formula  symmetry  case  functional  remark  result
Bi2Sr4Rb3KAs2  Imm2  -  optPBE-vdW  -  hole mass (harmonic mean over directions) 0.971 m_e; energy of mixing from KRb3Sr4Bi4 and KRb3Sr4As4 in the I4mm structure 8.809 meV/atom
Li2SOH2  Pmn2_1  -  N12  -  bulk modulus 34 GPa
Nb3Hf2N4  P-3m1  -  SevenNet-0 (machine-learned potential)  -  formation energy -1.25 eV/atom
Ga5PAsSb3  R3m  -  SCAN+rVV10  doubtful: it includes the strain energy of another functional's geometry  formation energy -0.18 eV/atom
BeHg3S4  I-42m  -  WC  -  volume 22.0 Å³/atom
Y4GaInSb6  Cm  -  AM05  -  density of states within about 0.4 eV of the Fermi level 0.222 states/eV per atom
Tl2Ag2S3Se  C2  -  AK13  doubtful: the gap is so narrow that the bands may be inverted  hole mass (harmonic mean over directions) 0.184 m_e
Ag2SrBaP2  P-3m1  -  r²SCAN  without LO-TO splitting  highest zone-center phonon 229 cm-1
InAlCaO4  P2_1/m  -  PBEsol  -  mean electronic relative permittivity 3.803; long-wavelength refractive index (mean over directions) 1.950
P2S3  P-1  -  rVV10  -  volume 23.4 Å³/atom
CsK3S2  P-4m2  -  MACE-MPA-0 (machine-learned potential)  -  volume 38.0 Å³/atom
moncheite (PtTe2)  -  -2.4% biaxial strain in the (0001) plane  r²SCAN  without LO-TO splitting  highest zone-center phonon 178 cm-1